First-principles data

At the LDA level, trigonal Al₃GaIn₂P₆ in P3m1, No. 156 (remark: doubtful: it includes the strain energy of another functional's geometry) shows a ΔHf of -0.4 eV atom⁻¹.